Computed values

Be and Ti co-doped wurtzite AlN (16.7% and 16.7% of cation sites, respectively), 0 GPa, Al$_{32}$Be$_{8}$Ti$_{8}$N$_{48}$ quasirandom supercell, single configuration, one polar domain by PBEsol (remark: not checked against measurements) -> C$_{11}$ 332 GPa, C$_{12}$ 140 GPa, C$_{13}$ 125 GPa, C$_{33}$ 241 GPa, C$_{44}$ 104 GPa
Zn and V co-doped wurtzite AlN (8.33% and 4.17% of cation sites, respectively), 0 GPa, Al$_{42}$Zn$_{4}$V$_{2}$N$_{48}$ quasirandom supercell, single configuration, one polar domain by LDA (remark: not checked against measurements) -> C$_{11}$ 372 GPa, C$_{12}$ 143 GPa, C$_{13}$ 116 GPa, C$_{33}$ 348 GPa, C$_{44}$ 105 GPa
polar orthorhombic (Pca21) HfO2 with B on 6.25% of the cation sites and compensating vacancies on 1.56% of the O sites, stress-free, one quasi-random Hf30B2O63 cell, single domain, axis 1 the long one and 3 along the polarization as counted from fluorite by r2SCAN+rVV10 (remark: not checked against measurements) -> C$_{11}$ 356 GPa, C$_{22}$ 376 GPa, C$_{33}$ 384 GPa, C$_{23}$ 125 GPa, C$_{13}$ 116 GPa, C$_{12}$ 137 GPa
wurtzite Al$_{0.75}$Sc$_{0.25}$N with charge-compensating vacancies on 4.17% of cation sites and 4.17% of N sites, 0 GPa, Al$_{34}$Sc$_{12}$N$_{46}$ quasirandom supercell, single configuration, one polar domain by LDA -> C$_{11}$ 285 GPa, C$_{12}$ 148 GPa, C$_{13}$ 115 GPa, C$_{33}$ 160 GPa, C$_{44}$ 96 GPa
polar orthorhombic (Pca21) ZrO$_{2}$, (011) film with ε$_{xx}$ = ε$_{yy}$ = -1% in the film plane, monodomain, index 1 for the long axis, index 3 for the polarization direction relative to fluorite by r2SCAN+rVV10 (remark: not checked against measurements) -> C$_{11}$ 411 GPa, C$_{22}$ 404 GPa, C$_{33}$ 381 GPa, C$_{23}$ 133 GPa, C$_{13}$ 125 GPa, C$_{12}$ 166 GPa
wurtzite GaN with Ca on 16.7% of the cation sites and Si on 16.7% of the cation sites, stress-free, one quasi-random Ga32Ca8Si8N48 cell, single domain by PBEsol (remark: not checked against measurements) -> C$_{11}$ 267 GPa, C$_{12}$ 118 GPa, C$_{13}$ 96 GPa, C$_{33}$ 273 GPa, C$_{44}$ 72 GPa
polar orthorhombic (Pca21) ZrO2 with Ti on 6.25% of the cation sites, (111) film at -3% biaxial strain, one quasi-random Zr30Ti2O64 cell, single domain, axis 1 the long one and 3 along the polarization as counted from fluorite by LDA (remark: not checked against measurements) -> C$_{11}$ 457 GPa, C$_{22}$ 402 GPa, C$_{33}$ 340 GPa, C$_{23}$ 132 GPa, C$_{13}$ 150 GPa, C$_{12}$ 207 GPa
ZrO$_{2}$:Fe (Pca2₁, 6.25% cation-site substitution, 1.56% of O sites vacant for charge balance), unstressed, one Zr$_{30}$Fe$_{2}$O$_{63}$ special quasi-random structure, single-domain, long axis labelled 1, positive 3 along the polarization relative to the fluorite parent phase by PBEsol (remark: not checked against measurements) -> C$_{11}$ 336 GPa, C$_{22}$ 362 GPa, C$_{33}$ 364 GPa, C$_{23}$ 127 GPa, C$_{13}$ 108 GPa, C$_{12}$ 138 GPa